DFT results

At the ωB97X-D3(BJ) level, gaseous Ni(OH)(acac)⁺ (doublet, cation of: (acetylacetonato)(hydroxo)nickel) (remark: a ground state's spin is unsure) shows a shortest Ni-O distance (center to ligand) of 1.715 Å, a longest Ni-O distance (center to ligand) of 2.018 Å, a smallest O-Ni-O angle of 89 degrees and a largest O-Ni-O angle of 158 degrees.

According to PBE0-D3(BJ), gaseous Ni(OAc)2 (remark: a ground state's spin is unsure) has a shortest Ni-O distance (centre to ligand) of 1.968 Å, a longest Ni-O distance (centre to ligand) of 2.002 Å, an intrinsic atomic orbital charge on the central Ni of 1.28 e and a Bader charge on the central Ni of 1.28 e.